Calculated properties

When As3ClMgZr2 (P4/mmm) is calculated with AM05, the density of states within about 0.2 eV of the Fermi level is 0.340 states/eV per atom, the shear modulus (Hill average) is 45.48 GPa, the Young's modulus (Hill average) is 116.1 GPa, the elastic constant C11 is 147.6 GPa, the elastic constant C12 is 89.76 GPa and the elastic constant C13 is 25.69 GPa.

We ran DFT (PBEsol) on AlBNSb (R3m) and found that its density of states within about 0.2 eV of the Fermi level is 0.161 states/eV per atom and its mean Fermi velocity is 5.357 10⁵ m/s.

When TaNbCN (P3m1) (+2.4% biaxial strain in the (11-20) plane, other dimensions held) is calculated with DFT (PBEsol), the density of states within about 0.2 eV of the Fermi level is 0.631 states/eV per atom, the energy relative to the unstrained cell is 24.89 meV/atom and the mean in-plane stress, positive in tension is 12.11 GPa.

When Al6TiW (P4/mmm) is calculated with DFT (PBE), the density of states within about 0.2 eV of the Fermi level is 0.349 states/eV per atom, the shear modulus (Hill average) is 92.87 GPa, the Young's modulus (Hill average) is 223.5 GPa, the elastic constant C11 is 214.4 GPa, the elastic constant C12 is 113.3 GPa and the elastic constant C13 is 52.89 GPa.

We ran LAK on orthorhombic PdSn (-1% biaxial strain in the (100) plane) and found that its density of states within about 0.2 eV of the Fermi level is 0.217 states/eV per atom.

We ran rSCAN on PtNiSi (F-43m) (at 10 GPa) and found that its density of states within about 0.2 eV of the Fermi level is 0.535 states/eV per atom and its mean Fermi velocity is 7.511 10⁵ m/s.

When RuPt (P-6m2) (+3% biaxial strain in the (11-20) plane, other dimensions held) is calculated with r2SCAN meta-GGA, the density of states within about 0.2 eV of the Fermi level is 1.503 states/eV per atom, the mean Fermi velocity is 3.402 10⁵ m/s, the energy relative to the unstrained cell is 50.73 meV/atom and the mean in-plane stress, positive in tension is 17.30 GPa.

When C2N3Zr5 (R-3m) is calculated with DFT-LDA, the density of states within about 0.2 eV of the Fermi level is 0.256 states/eV per atom.

When CN4Ti5 (R-3m) (+2% biaxial strain in the (0001) plane, other dimensions held) is calculated with DFT (PBEsol), the density of states within about 0.2 eV of the Fermi level is 0.394 states/eV per atom, the energy relative to the unstrained cell is 15.67 meV/atom and the mean in-plane stress, positive in tension is 12.95 GPa.

When CoNb2Ru3Ti2 (Fmmm) is calculated with DFT (PBEsol) (remark: doubtful), the density of states within about 0.2 eV of the Fermi level is 1.131 states/eV per atom.

We ran LAK on Ge2NiPd (Pmn21) (-2.4% biaxial strain in the (010) plane, other dimensions held) and found that its density of states within about 0.2 eV of the Fermi level is 0.267 states/eV per atom, its energy relative to the unstrained cell is 15.28 meV/atom and its mean in-plane stress, positive in tension is -7.100 GPa.

When TaNb2N3 (Cm) (+3% biaxial strain in the (001) plane, other dimensions held) is calculated with DFT (PBE) (remark: doubtful), the density of states within about 0.2 eV of the Fermi level is 0.076 states/eV per atom.

When hcp Ru (P63/mmc) is calculated with DFT (PBE), the density of states within about 0.2 eV of the Fermi level is 0.814 states/eV per atom and the mean Fermi velocity is 6.848 10⁵ m/s.

When siderite (FeCO3) (R-3c) is calculated with LAK, the density of states within about 0.2 eV of the Fermi level is 0.814 states/eV per atom, the spin polarisation near the Fermi level is -100 % and the largest spin moment on one atom is 3.689 μB. When FeCO3 (R-3c) is measured, the ordered moment is 5 μB (calcite type, for Fe, neutron diffraction).

When CaHf2MgP4 (P4/mmm) (+6.75% shear strain between [110] and [001]) is calculated with DFT (PBE), the density of states within about 0.2 eV of the Fermi level is 0.234 states/eV per atom, the energy relative to the unstrained cell is 12.21 meV/atom and the shear stress is 3.042 GPa.

We ran DFT (PBE) on Hf2N5Nb2Ti (Immm) (+2.25% biaxial strain in the (010) plane, other dimensions held) and found that its density of states within about 0.2 eV of the Fermi level is 0.444 states/eV per atom, its energy relative to the unstrained cell is 22.56 meV/atom and its mean in-plane stress, positive in tension is 13.69 GPa.